First-principles data

crystal & system & method & remark & diameter of the largest gap after removing the most weakly bound molecule [Å] & covered area fraction (van der Waals spheres) & largest opening diameter [Å] & mean top-atom height of the adsorbed molecules above the surface [Å] \\
\hline
bare TiN(100) slab & full inhibitor layer of pinacolborane (bound by HBpin → HBpin*), supercell area 1.78 nm², surface density 2.2 molecules per nm² & r²SCAN+rVV10 & its electronic state is in doubt & 6.3 & 0.86 & 1.6 & 5.4 \\
Si0.5Ge0.5(100), with OH on each dimer's Si and H on its Ge, on alternate sides of the row & full inhibitor layer of butanethiol (bound by BuSH → C4H9S* + H*, opening a bond of the surface), 1.22 nm² cell, 1.6 molecules per nm² & r²SCAN+rVV10 & one more molecule would fit; this layer may not form & 9.0 & 0.54 & 5.4 & 4.4 \\